Computed values

[r2SCAN] amorphous phase of InGaZnO₄ (270 K/ps quench), Zn atom (bonded to 5 O; 3.87 Å from the defect) at interstitial H (charge -1; as a hydroxyl; nearest metals Zn at 2.2 Å, Zn at 2.3 Å, In at 2.5 Å, In at 2.6 Å and In at 2.7 Å) (remark: such values missed their lab check; a learned potential made the glass; metals trap two of the electrons, and in HSE06 such forms are almost never as stable as charge +1; includes a lasting rearrangement of the glass): zinc-67 quadrupolar coupling C_Q = 20.4 MHz, quadrupolar asymmetry parameter ηQ = 0.23
[r2SCAN+rVV10] hydroxylated α-cristobalite SiO₂(101) (single silanols, 4.9 OH/nm²), band of the skeletal bend at Mo bonded to five C and O (mixed with the skeletal bend at C bonded to Mo and O; one mode per cell) at the reacting site after the step Mo(CO)6 → Mo(CO)5* + CO, 1.6 nm² per periodic cell (remark: the product may have lower forms): assigned motion's contribution to the vibrational band = 49 %